B3P2Bi in P3m1, on the lattice of B3P2Sb | HISS | calculated energy band gap 0.00 eV
Be2MgSeS2 in Cc, -1.2% uniaxial strain along [001] | HSE | calculated energy band gap 3.66 eV
TaLaCa2O6 in C2/m | TM | calculated energy band gap 3.45 eV
Ga2In3P2As3 in C2, on the lattice of In3Ga2P2Sb3 | HSE | calculated energy band gap 0.20 eV
NiPtAl2 in P4/mmm, -0.8% uniaxial strain along [001] | HSE | calculated energy band gap 0.00 eV
NiFe3Hf8 in P422 | mBEEF | calculated energy band gap 0.00 eV
iridium trifluoride (IrF3) in R-3c | HSE | calculated energy band gap 3.18 eV
Ti2W3NbC3 in P3m1 | HSE | calculated energy band gap 0.00 eV